Q: What does r²SCAN+rVV10 give for 4-methylamino-3-penten-2-one adsorbed on α-cristobalite SiO2(101) with 4.9 single silanols per nm² (coverage 0.61 per nm², intact)?
A: The shortest hydrogen bond donated by surface O-H groups, H···O distance is 1.60 Å, the largest adsorption-induced change in C-C bond length is 0.014 Å, the largest Δd(C-O) on adsorption is 0.013 Å and the largest Δd(C-N) on adsorption is -0.012 Å.

Q: What does CCSD(T)//PBE0-D3(BJ) give for the gas-phase reaction CH3NHCH2CH2N(CH3)CH3 → CH3N(CH3)CH2CH2NCH2 + H2 (remark: the same calculation in ωB97M-V missed its lab check on main-group barriers)?
A: The enthalpy of activation at 298 K for a single step is 289.1 kJ/mol.

Task: estimate the r²SCAN+rVV10 result for an unsupported 8-cation-layer Hf0.5Zr0.5O2 (111) slab cleaved from the monoclinic P21/c phase (Hf and Zr in alternate planes, with 4 × (O replaced by 2 F) on each face per 49 Å² cell) (remark: not checked against measurements).
Answer: percentage change from bulk in the separation of cation layers 7 and 8 (labelled from the surface whose vacuum level is higher) 2.9 %

Q: What does r²SCAN+rVV10 with HSE06 band edges give for interstitial magnesium in As2Se3 (space group C2/m) (with the pure elements as reservoirs) (remark: a lower state may be missing; not checked against measurements)?
A: The formation energy with the Fermi level at midgap is -1.56 eV and the ground-state defect charge for EF − EV = Eg/2 is 2 e.

Q: What does DFT-PBEsol give for the Σ77 (645)[11-2] symmetric tilt grain boundary in CsCl-type RhAl (remark: not checked against measurements)?
A: The specific grain boundary energy is 1.692 J/m^2.

Q: What does HISS give for a dangling bond on a Ga atom back-bonded to two As and one O, near the interface between Al2O3 and GaAs(001) terminated by Ga (0.5 Å into the GaAs from interface 2, the lower cation-terminated (001) face of GaAs against Al2O3) (remark: one site in one model; the same calculation in HSE06 failed its lab check on Si and SiC)?
A: The disproportionation energy U_eff for 2 D^q → D^(q+1) + D^(q−1), q = 0 is 0.30 eV.

Q: What does r²SCAN+rVV10 give for a lone Cu adatom on an Mg-doped Cu(111) surface (1/4 of top-layer sites substituted) (remark: the added element's arrangement is assumed)?
A: The shortest distance to an Cu atom at the most stable adsorption site is 2.35 Å, the height above the topmost atom of the clean surface at the most stable adsorption site is 1.11 Å, the QTAIM (Bader) charge at the minimum-energy site is -0.33 e and the adatom local spin magnetic moment, magnitude, by Hirshfeld analysis at the energetically most favourable site is 0.00 Bohr magnetons.

Task: estimate the r²SCAN + a Boltzmann size-effect model result for stage-1 LiC6 ((10-11) top surface, current along [-12-10], single crystal with fully diffuse surfaces) (remark: not checked against measurements; its bulk resistivity comes from a calculation that missed its lab check).
Answer: thin-film resistivity at 295 K and 5 nm thickness 8.98 uOhm cm, thin-film resistivity at 295 K and 10 nm thickness 5.91 uOhm cm and thin-film resistivity at 295 K and 20 nm thickness 4.18 uOhm cm

Q: What does rev-vdW-DF2 give for the reaction cyclo[CH2CH2CH2CH2CH2CH2]* → cyclo[CH2CH2CH2CH2CH2CH]* + H* on Ru/Si-terminated CsCl-type RuSi(110) (remark: this method missed its lab check)?
A: The ETS − EIS, with the adsorbed reactant as initial state is 1.05 eV and the TS energy vs. gas-phase reactant is 0.49 eV.

Task: estimate the scalar-relativistic LDA result for a free pair of neutral arsenic and barium atoms (lowest electronic state found, classical scattering by the repulsive part of the potential, by centre-of-mass energy) (remark: not checked against measurements).
Answer: elastic momentum-transfer cross section Qm at 100 eV 5.21 Å², elastic momentum-transfer cross section Qm at 300 eV 3.21 Å², elastic momentum-transfer cross section Qm at 1000 eV 1.75 Å² and elastic momentum-transfer cross section Qm at 3000 eV 0.918 Å²

Q: What does CCSD(T)//ωB97X-D3(BJ) give for the gas-phase ion-pair formation e⁻ + SnH2(OMe2) → SnH2⁻ + Me2O⁺ + e⁻ (remark: not checked against measurements)?
A: The 0 K thermochemical limit for the reaction is 9.41 eV.

Task: estimate the HSE06 ΔSCF on r²SCAN+rVV10 geometries result for an O atom (bonded to C, and to Ge of the surface) of intact adsorbed HCOOH on clean Ge(100)-p(2×2) with buckled dimers (coverage 0.78 per nm²) (remark: not checked against measurements; less sure, as electrons probably drifted into a level that the hole pulls down).
Answer: O 1s core-level shift with respect to C-bound O in gaseous HCOOH -0.93 eV

Q: What does PBE0-D3(BJ)//ωB97M-V give for the gas-phase reaction Si2H6 → SiH4 + SiH2 (remark: the same calculation in ωB97M-V missed its lab check on main-group barriers; the saddle lies below the separated products)?
A: The enthalpy of activation at 298 K for a single step is 172.1 kJ/mol.

Q: What does ωB97M-V//ωB97X-D3(BJ) give for gaseous AlF2 (name: aluminium difluoride)?
A: The ΔE for cation relaxation from the neutral equilibrium structure is -0.90 eV and the negative-ion energy change on relaxing from the neutral's geometry is -0.26 eV.

Q: What does r²SCAN+rVV10 give for polar orthorhombic (Pca21) HfO2 with Ga on 12.5% of the cation sites and Nb on 12.5% of the cation sites (stress-free, one quasi-random Hf24Ga4Nb4O64 cell) (remark: not checked against measurements)?
A: The cell parameter a is 5.257 Å, the unit-cell parameter b is 4.961 Å and the cell length c is 5.011 Å.

Task: estimate the rev-vdW-DF2 result for the reaction MoH2(EtCp)2* + H* → MoH2(EtCp)* + EtCpH* on Mo(110) (EtCpH: 1-ethylcyclopentadiene) (remark: this method missed its lab check; a much lower path may exist; only an estimate, as no saddle converged).
Answer: ΔE‡ from the separately adsorbed reactants 2.47 eV

Q: What does PBEsol ΔSCF on r²SCAN+rVV10 geometries give for an N atom (in C8H24N4Ta; bonded to 2 C and Ta; N-C 1.45 Å, N-Ta 2.04 Å) of reacted Ta(NMe2)5 (split into C8H24N4Ta (on Al and Ru), C2H5N (on Al and Ru) and H (on Ru)) on clean RuAl(110) surface (coverage 1.00 per nm²) (remark: not checked against measurements; other products may be lower; the hole is probably overscreened in this small cell; a charge-transfer final state, so the main line may lie higher)?
A: The ΔBE(N 1s) vs. the mean BE of inequivalent N atoms bonded to 2 C and Ta in Ta(NMe2)5(g), after adding the work function Φ of the adsorbate-free surface is 0.23 eV.

Task: estimate the HISS result for rhenium incorporated on the zirconium sublattice in monoclinic ZrO2 (net spin 1 μB at charge -4 and 0 μB at charge -5) (remark: one charge is never the lowest (negative U); an unsure charge correction; the host also self-traps holes; such values missed their lab check).
Answer: vertical optical emission energy, defect to valence band, charge -5 before capture 4.82 eV

Q: What does DD-r²SCAN give for Cu on Hf's site in monoclinic HfO2 (space group P21/c) (net spin 2 μB at charge -1 and 1 μB at charge -2, in a metastable form at charge -2) (remark: the spin is unsure; the host also self-traps holes; such values missed their lab check)?
A: The emission bandwidth at 0 K for hole capture by a center of charge -2 is 0.51 eV.

Task: estimate the transition-state theory with Eckart tunneling on ωB97M-V//ωB97X-D3(BJ) result for the gas-phase silylation TiCpCl3 + SiH4 → Ti(SiH3)Cl3 + CpH (remark: not checked against measurements).
Answer: log10 of the bimolecular rate constant in cm³/(molecule·s) at 100 °C (high-pressure limit) -52.1, log10 of the bimolecular rate constant in cm³/(molecule·s) at 200 °C (high-pressure limit) -44.0, log10 of the bimolecular rate constant in cm³/(molecule·s) at 300 °C (high-pressure limit) -38.7 and log10 of the bimolecular rate constant in cm³/(molecule·s) at 400 °C (high-pressure limit) -35.0

Task: estimate the r²SCAN+rVV10 result for the coincidence interface of Si-terminated CoSi2(111) with two sheets of graphene (matched at 3:7 surface cells, rotated by 10.9°, graphene strained by 0.1% and 0.1%) (remark: the same calculation in r2SCAN missed its lab check; an idealized interface).
Answer: work of adhesion per unit area 0.40 J/m^2

Q: What does rev-vdW-DF2 give for solid Mo(C5H4tBu)2Cl2 (molecular crystal, space group P21) (remark: this method missed its lab check on differences between like compounds)?
A: The zero-point contribution to ΔH_sub is -4.2 kJ/mol.

Task: estimate the CCSD(T)//ωB97X-D3(BJ) result for dissociative electron attachment to gas-phase AlCl(OH) forming OH⁻ and AlCl (remark: not checked against measurements).
Answer: 0 K thermochemical limit for the reaction 1.62 eV

Task: estimate the B3LYP-D4/C-PCM result for the transition state in the aqueous cleavage of the Si-H bond of SiH(SiH3)2-H (a cluster model of silicon) by HF with HCl (3 further explicit waters, etchant at 1 mol/L, its parts already together, direct path with no adduct; at this point: Si-F forms, Si-H breaks and 3 H transfers).
Answer: Si–H distance to the leaving group 1.721 Å, abs(ν_imag) 879 cm^-1, Si···F distance for the bond being formed 1.809 Å and angle between the incoming and leaving groups at the reaction center 179 degrees

Task: estimate the ωB97M-V//ωB97X-D3(BJ) result for the gas-phase reaction MoOF4 + Si(OCH3)(OSiH3)3 → MoO(CH3O)F3 + SiF(OSiH3)3 (second reactant: a molecular model of a methoxy group; surface modeled: silica) (remark: not checked against measurements).
Answer: enthalpy barrier at 298 K with respect to the free reactants on the singlet potential energy surface -5.4 kJ/mol

Q: What does r²SCAN+rVV10 give for atomic H adsorbed on bare diamond(100), with symmetric dimers (2×1) (coverage 0.99 per nm²)?
A: The shortest adsorbate–surface H–C distance is 1.09 Å.

Task: estimate the DFT (r2SCAN) result for an In atom (bonded to 5 O and 1 H; to 6 O without the defect; 1.88 Å from the defect) at an O vacancy holding two H (charge 0; as two H on metals; the missing O was bonded to 1 In, 1 Ga and 2 Zn; nearest metals Ga at 1.8 Å, Zn at 2.0 Å, In at 2.2 Å, Zn at 2.3 Å and In at 3.6 Å) in a-InGaZnO4 obtained at a quenching rate of 270 K ps⁻¹ (remark: such values missed their lab check, which had only other elements; a learned potential made the glass).
Answer: QCC C_Q for In-115 -93 MHz and quadrupole asymmetry parameter η 0.79

Q: What does r²SCAN+rVV10//rev-vdW-DF2 give for the reaction RuCp2* + O* → Ru(cyclo[CCHCHCHCH])(Cp)* + OH* on Ru(0001) precovered with 5.0 O per nm² (1.59 nm² cell) (remark: the same calculation in rev-vdW-DF2 missed its lab check on clean surfaces' barriers; the clean surface was searched harder than the layer; only an estimate, as no saddle converged; the clean surface's cell may differ in width)?
A: The difference in gas-referenced transition-state energy between the covered and clean surfaces (covered − clean) is 0.70 eV.

Q: What does CCSD(T)//ωB97X-D3(BJ) give for the gas-phase dissociative ionization e⁻ + MoCp(OH) → MoCp⁺ + OH + 2 e⁻ (remark: not checked against measurements; some of this molecule's thresholds have a large triples correction)?
A: The 0 K thermochemical limit for the reaction is 11.25 eV.

Q: What does hybrid DFT (HSE06) give for a Si atom (bonded to 4 O at 1.57 to 1.66 Å; bonded to the added O; 3.2 Å into the amorphous SiO2 from the interface) at a Si dangling bond (backed by three O) with added O (charge -1; 3.0 Å into the amorphous SiO2 from the interface) in a stack of Si(001)–SiO2 interface (remark: one small model of the interface; a bond of the stack has broken)?
A: The Si IAO charge (ground state) is 1.82 e.

Task: estimate the HSE06 (relaxed in HSE06) result for an O vacancy in amorphous In-Ga-Zn oxide (In:Ga:Zn = 1:1:4) (156-atom sample no. 6) (remark: a learned potential made the glass; not checked against measurements; corrected for the glass's own relaxation).
Answer: long-range Em from the lowest-energy site in the +2 charge state 1.77 eV

Q: What does r²SCAN+rVV10 give for polar orthorhombic (Pca21) Hf0.5Zr0.5O2 with Al on 6.25% of the cation sites, Y on 6.25% of the cation sites and compensating vacancies on 3.12% of the O sites (stress-free, one quasi-random Hf14Zr14Al2Y2O62 cell, uniform polarization reversal through the tetragonal structure) (remark: not checked against measurements; the tetragonal structure is distorted; the reversed state isn't stable)?
A: The kinetic barrier to reach the tetragonal polymorph is 9.4 meV per formula unit.